P_Si defect 3.1 Å beneath the Ni-terminated (100) surface of δ-Ni2Si, c > a > b cell setting by rev-vdW-DF2 -> height of the phosphorus atom over the uppermost atoms of the pristine surface -3.02 Å, shift of P from its lattice site 0.09 Å, r(P–nearest Ni) 2.27 Å, net Bader charge of P -0.20 e, maximal displacement magnitude among host atoms 0.10 Å
P substituting for one Si atom at a depth of 1.4 Å in Si-terminated RhSi(011) (MnP structure), c > a > b cell setting by rev-vdW-DF2 -> height of the phosphorus atom over the uppermost atoms of the pristine surface -1.34 Å, shift of P from its lattice site 0.07 Å, r(P–nearest Rh) 2.37 Å, r(P–nearest Si) 2.53 Å, net Bader charge of P -0.11 e, maximal displacement magnitude among host atoms 0.07 Å
P in place of one Si atom in the top plane of the Si-terminated C49-TiSi2(021) surface, axes a < c < b by rev-vdW-DF2 (remark: the real surface would probably be partly covered by its own adatoms) -> height of the phosphorus atom over the uppermost atoms of the pristine surface -0.11 Å, shift of P from its lattice site 0.11 Å, r(P–nearest Si) 2.27 Å, r(P–nearest Ti) 2.59 Å, net Bader charge of P -1.18 e, maximal displacement magnitude among host atoms 0.05 Å
substitutional P at a site 0.7 Å below the Mo(111) surface by rev-vdW-DF2 -> height of the phosphorus atom over the uppermost atoms of the pristine surface -0.78 Å, shift of P from its lattice site 0.05 Å, r(P–nearest Mo) 2.56 Å, net Bader charge of P -0.95 e, maximal displacement magnitude among host atoms 0.07 Å
P_Co in CoAl(110) (Al/Co-terminated, site depth 0.2 Å), P moves off-site on relaxation by rev-vdW-DF2 -> height of the phosphorus atom over the uppermost atoms of the pristine surface 1.38 Å, shift of P from its lattice site 2.13 Å, r(P–nearest Co) 2.13 Å, r(P–nearest Al) 2.46 Å, net Bader charge of P -0.96 e, maximal displacement magnitude among host atoms 0.10 Å
P_Ni in NiSi(010) (Ni/Si-terminated, site depth 3.3 Å), c > a > b cell setting by rev-vdW-DF2 -> height of the phosphorus atom over the uppermost atoms of the pristine surface -3.21 Å, shift of P from its lattice site 0.40 Å, r(P–nearest Si) 2.29 Å, r(P–nearest Ni) 2.51 Å, net Bader charge of P -1.07 e, maximal displacement magnitude among host atoms 0.39 Å
substitutional P at a site 3.8 Å below the Ir(100) surface by rev-vdW-DF2 (remark: the real surface reconstructs, unlike this one) -> height of the phosphorus atom over the uppermost atoms of the pristine surface -4.09 Å, shift of P from its lattice site 0.32 Å, r(P–nearest Ir) 2.50 Å, net Bader charge of P 0.16 e, maximal displacement magnitude among host atoms 0.03 Å